Simulation summary

La$_4$Ni$_3$Bi$_8$ (No. 115) was studied in r2SCAN+rVV10, where its calculated band gap with SOC equals 0.00 eV.
IrCuSn4 (I41/amd) was studied in r²SCAN, where its calculated band gap with SOC equals 0.00 eV.
La3Sb2As (Immm) was studied in HSE06, where its calculated band gap with SOC equals 0.00 eV.
Within r²SCAN, IrPt$_5$ (No. 12) is found to have a calculated band gap with SOC of 0.00 eV.
Within r²SCAN, Co$_2$Ni$_5$Pt$_4$ (No. 12) is found to have a calculated band gap with SOC of 0.00 eV.
Within r²SCAN, La$_2$Mg$_{16}$Sn (No. 160) is found to have a calculated band gap with SOC of 0.00 eV.
Within r²SCAN, SrPdTl$_2$ (No. 63) is found to have a calculated band gap with SOC of 0.00 eV.
Within r²SCAN, hexagonal rhenium diboride is found to have a calculated band gap with SOC of 0.00 eV.